First-principles data

Within r²SCAN on HSE06 geometries, Sc on Al's site next to Si on Al's site in wurtzite AlN (P63mc) (charge 0, spin 1/2, about C1 symmetry, nucleus: Al with 4 N at 1.90 to 1.94 Å, 2.94 Å from the atom with the most spin) is found to have a quadrupole coupling constant C_Q(²⁷Al) of -2.59 MHz and an atomic spin population (Voronoi partitioning) of 0.154 electrons.